First-principles data

Calculations on Th5Rh2 [C2/c] with r2SCAN yield a phonon-limited electrical resistivity at room temperature in the lowest-resistivity direction of 110.74 μΩ-cm. Calculations on BaAgO$_{2}$ [P4/mmm] with r2SCAN yield a phonon-limited electrical resistivity at room temperature in the lowest-resistivity direction of 15.63 μΩ-cm. Calculations on BaMg$_{2}$Si$_{2}$ [I4/mmm] with r2SCAN yield a phonon-limited electrical resistivity at room temperature in the lowest-resistivity direction of 59.05 μΩ-cm. With PBEsol, we obtain for YRhAl [Pnma] a phonon-limited electrical resistivity at room temperature in the lowest-resistivity direction of 28.11 μΩ-cm, a ρ$_{max}$/ρ$_{min}$ over crystal directions of 4.40, a ρ$_{ph}$(77 K) from Ziman's resistivity formula of 7.41 μΩ-cm, a temperature coefficient of resistivity (TCR) due to electron-phonon scattering at room temperature of 0.358 % per K, a τ$_{Drude}$(300 K) of 8.8 fs and a Drude plasma frequency ω$_{p}$ from PBEsol of 3.61 eV. With PBEsol, we obtain for MnFe$_{2}$Co$_{4}$Ge [I4/mmm] a phonon-limited electrical resistivity at room temperature in the lowest-resistivity direction of 7.89 μΩ-cm, an average current spin polarisation with electron–phonon scattering alone of 89 %, a magnitude of the mean spin polarization P of the phonon-limited conductivity of 89 % and a maximum spin polarization of the phonon-limited current over all directions of 91 %. Calculations on ScMg2Zn [Pmma] (spin-orbit: if heavy) with r2SCAN yield a phonon-limited electrical resistivity at room temperature in the lowest-resistivity direction of 27.07 μΩ-cm, a ρ$_{max}$/ρ$_{min}$ over crystal directions of 1.12, a r2SCAN Ziman electron-phonon resistivity at 77 K, SOC-corrected where applicable of 4.79 μΩ-cm, a relative increase in electron-phonon resistivity with temperature at room temperature in r²SCAN (spin-orbit correction included, if any) of 0.359 % per K, an electron Drude lifetime τ$_{D}$ at room temperature from r2SCAN, with spin–orbit correction if any of 10.3 fs and a plasma energy ħω_p calculated with r2SCAN, including any SOC shift of 4.10 eV. Calculations on α-titanium aluminium carbide 312 with PBEsol yield a phonon-limited electrical resistivity at room temperature in the lowest-resistivity direction of 11.84 μΩ-cm, a ρ$_{max}$/ρ$_{min}$ over crystal directions of 5.20, a ρ$_{ph}$(77 K) from Ziman's resistivity formula of 1.00 μΩ-cm, a temperature coefficient of resistivity (TCR) due to electron-phonon scattering at room temperature of 0.458 % per K, a τ$_{Drude}$(300 K) of 27.7 fs and a Drude plasma frequency ω$_{p}$ from PBEsol of 3.30 eV. With PBEsol, we obtain for Ti3ZnO [P4/mbm] a phonon-limited electrical resistivity at room temperature in the lowest-resistivity direction of 73.56 μΩ-cm, a ρ$_{max}$/ρ$_{min}$ over crystal directions of 1.86, a ρ$_{ph}$(77 K) from Ziman's resistivity formula of 14.08 μΩ-cm, a temperature coefficient of resistivity (TCR) due to electron-phonon scattering at room temperature of 0.383 % per K, a τ$_{Drude}$(300 K) of 10.3 fs and a Drude plasma frequency ω$_{p}$ from PBEsol of 2.12 eV. Calculations on Sc$_{2}$TiN$_{3}$ [P-3m1] with PBEsol yield a phonon-limited electrical resistivity at room temperature in the lowest-resistivity direction of 15.76 μΩ-cm, a ρ$_{max}$/ρ$_{min}$ over crystal directions of 1.92, a ρ$_{ph}$(77 K) from Ziman's resistivity formula of 0.89 μΩ-cm, a temperature coefficient of resistivity (TCR) due to electron-phonon scattering at room temperature of 0.491 % per K, a τ$_{Drude}$(300 K) of 12.8 fs and a Drude plasma frequency ω$_{p}$ from PBEsol of 4.52 eV. Calculations on Ca$_{3}$Ni$_{6}$RuB$_{2}$ [R-3m] with r2SCAN yield a phonon-limited electrical resistivity at room temperature in the lowest-resistivity direction of 31.13 μΩ-cm. Calculations on Zr$_{4}$MoN$_{4}$ [I4/m] with r2SCAN yield a phonon-limited electrical resistivity at room temperature in the lowest-resistivity direction of 31.24 μΩ-cm. Calculations on B2 MgAg [Pm-3m] (spin-orbit: if heavy) with r2SCAN yield a phonon-limited electrical resistivity at room temperature in the lowest-resistivity direction of 3.75 μΩ-cm, a ρ$_{max}$/ρ$_{min}$ over crystal directions of 1.00, a r2SCAN Ziman electron-phonon resistivity at 77 K, SOC-corrected where applicable of 0.72 μΩ-cm, a relative increase in electron-phonon resistivity with temperature at room temperature in r²SCAN (spin-orbit correction included, if any) of 0.353 % per K, an electron Drude lifetime τ$_{D}$ at room temperature from r2SCAN, with spin–orbit correction if any of 17.5 fs and a plasma energy ħω_p calculated with r2SCAN, including any SOC shift of 8.62 eV. With r2SCAN, we obtain for Ba$_{4}$LaO$_{5}$ [I4] a phonon-limited electrical resistivity at room temperature in the lowest-resistivity direction of 43.13 μΩ-cm. Calculations on Pr$_{2}$Au$_{3}$In$_{5}$ [Cmc2$_{1}$] with r2SCAN yield a phonon-limited electrical resistivity at room temperature in the lowest-resistivity direction of 38.28 μΩ-cm. Calculations on MnIr$_{2}$ [Immm] with PBEsol yield a phonon-limited electrical resistivity at room temperature in the lowest-resistivity direction of 13.22 μΩ-cm, a magnitude of the mean spin polarization P of the phonon-limited conductivity of 0.00 % and a maximum spin polarization of the phonon-limited current over all directions of 0.00 %. With PBEsol, we obtain for Ti$_{3}$GaN [Cmcm] a phonon-limited electrical resistivity at room temperature in the lowest-resistivity direction of 14.87 μΩ-cm, a ρ$_{max}$/ρ$_{min}$ over crystal directions of 5.41, a ρ$_{ph}$(77 K) from Ziman's resistivity formula of 2.54 μΩ-cm, a temperature coefficient of resistivity (TCR) due to electron-phonon scattering at room temperature of 0.410 % per K, a τ$_{Drude}$(300 K) of 12.8 fs and a Drude plasma frequency ω$_{p}$ from PBEsol of 3.70 eV. Calculations on Sc$_{3}$TaN$_{4}$ [Cmmm] with PBEsol yield a phonon-limited electrical resistivity at room temperature in the lowest-resistivity direction of 12.46 μΩ-cm, a ρ$_{max}$/ρ$_{min}$ over crystal directions of 1.35, a ρ$_{ph}$(77 K) from Ziman's resistivity formula of 1.45 μΩ-cm, a temperature coefficient of resistivity (TCR) due to electron-phonon scattering at room temperature of 0.454 % per K, a τ$_{Drude}$(300 K) of 9.7 fs and a Drude plasma frequency ω$_{p}$ from PBEsol of 5.80 eV. With PBEsol, we obtain for ScPdZn [Cmcm] a phonon-limited electrical resistivity at room temperature in the lowest-resistivity direction of 11.88 μΩ-cm, a ρ$_{max}$/ρ$_{min}$ over crystal directions of 1.95, a ρ$_{ph}$(77 K) from Ziman's resistivity formula of 2.83 μΩ-cm, a temperature coefficient of resistivity (TCR) due to electron-phonon scattering at room temperature of 0.359 % per K, a τ$_{Drude}$(300 K) of 12.7 fs and a Drude plasma frequency ω$_{p}$ from PBEsol of 4.72 eV. Calculations on CaCo$_{2}$Si$_{2}$ [I4/mmm] with r2SCAN yield a phonon-limited electrical resistivity at room temperature in the lowest-resistivity direction of 8.41 μΩ-cm. With r2SCAN, we obtain for Nb$_{13}$Pd$_{3}$ [R-3m] (spin-orbit: if heavy) a phonon-limited electrical resistivity at room temperature in the lowest-resistivity direction of 31.39 μΩ-cm, a ρ$_{max}$/ρ$_{min}$ over crystal directions of 1.20, a r2SCAN Ziman electron-phonon resistivity at 77 K, SOC-corrected where applicable of 5.34 μΩ-cm, a relative increase in electron-phonon resistivity with temperature at room temperature in r²SCAN (spin-orbit correction included, if any) of 0.363 % per K, an electron Drude lifetime τ$_{D}$ at room temperature from r2SCAN, with spin–orbit correction if any of 6.7 fs and a plasma energy ħω_p calculated with r2SCAN, including any SOC shift of 4.56 eV. With r2SCAN, we obtain for LiCd$_{3}$ [P6$_{3}$/mmc] a phonon-limited electrical resistivity at room temperature in the lowest-resistivity direction of 7.36 μΩ-cm. With PBEsol, we obtain for YThN$_{2}$ [P4/mmm] a phonon-limited electrical resistivity at room temperature in the lowest-resistivity direction of 11.89 μΩ-cm, a ρ$_{max}$/ρ$_{min}$ over crystal directions of 1.06, a ρ$_{ph}$(77 K) from Ziman's resistivity formula of 0.86 μΩ-cm, a temperature coefficient of resistivity (TCR) due to electron-phonon scattering at room temperature of 0.438 % per K, a τ$_{Drude}$(300 K) of 13.3 fs and a Drude plasma frequency ω$_{p}$ from PBEsol of 5.52 eV. Calculations on Y2Rh3In5 [Cmc21] with r2SCAN yield a phonon-limited electrical resistivity at room temperature in the lowest-resistivity direction of 33.21 μΩ-cm. With r2SCAN, we obtain for HfRh2 [Cmmm] a phonon-limited electrical resistivity at room temperature in the lowest-resistivity direction of 11.28 μΩ-cm.